Simulation summary

Calculations on the (1 1 0) Ag1 Au1 In1 surface (space group I4mm, No. 107) (4.5 Å thick) with HISS (remark: doubtful) yield an electronic density of states near the Fermi level (within about 0.2 eV) of 0.411 states/eV per atom.
With LDA, we obtain for Fe1 Ga1 Pt2 (space group I4/mmm, No. 139) an electronic density of states near the Fermi level (within about 0.2 eV) of 1.021 states/eV per atom, a mean magnitude of the group velocity on the Fermi surface of 2.506 10⁵ m/s, a spin polarization near the Fermi level of -73.50 % and a max. atomic spin moment m$_s$ of 2.735 μB.
With GGA-PBEsol, we obtain for the (001) surface of Mn3Fe4 (space group I4/mmm) (9.8 Å film) an electronic density of states near the Fermi level (within about 0.2 eV) of 1.026 states/eV per atom, a spin polarization near the Fermi level of 34.40 % and a max. atomic spin moment m$_s$ of 3.479 μB.
With r²SCAN, we obtain for the (0 0 1) Au6 Cu5 In1 surface (space group P2/m, No. 10) (19.9 Å thick) an electronic density of states near the Fermi level (within about 0.2 eV) of 0.294 states/eV per atom.
With HSE, we obtain for the (1 1 0) Ag1 Mn1 Zn1 surface (space group P4/nmm, No. 129) (7.9 Å thick) an electronic density of states near the Fermi level (within about 0.2 eV) of 0.477 states/eV per atom.
With r²SCAN, we obtain for N1 Sc2 (space group P6$_3$mc, No. 186) an electronic density of states near the Fermi level (within about 0.2 eV) of 0.704 states/eV per atom.
Calculations on the (001) surface of Ba4PtP (space group C2/c) (9.5 Å film) with GGA-PBEsol yield an electronic density of states near the Fermi level (within about 0.2 eV) of 0.947 states/eV per atom.
With vdW-DF3-opt1, we obtain for the (1 0 0) Ba1 Ir1 Zr1 surface (space group P4/nmm, No. 129) (14.0 Å thick) an electronic density of states near the Fermi level (within about 0.2 eV) of 1.116 states/eV per atom.